Computed values

* ZrTiSe₄ (P2/m), Mg_Ti defect, 1 in 4: rVV10 N(E) within ~0.4 eV of EF 0.338 states/eV per atom
* CaMgGa₂ (P4/mmm): TASK N(E) within ~0.4 eV of EF 0.261 states/eV per atom
* ZrTi₂V₆Mn₃ (Immm): vdW-DF mean atomic volume 14.4 Å³ per atom
* Ca₂Pd₂Au₃(0 0 1) (C2/m), 12.8 Å film: r²SCAN N(E) within ~0.2 eV of EF 0.343 states/eV per atom